First-principles data

When a top Hf atom (originally bonded to 6 O) carrying 1 dmae (the surface has 1 H on its O atoms; dmae = 2-dimethylaminoethoxide) on bare monoclinic HfO2(-111) (1.31 nm² cell) is calculated with r2SCAN+rVV10, the outward displacement of the Hf atom is 0.12 Å and the number of the Hf atom's remaining bonds to the surface is 5.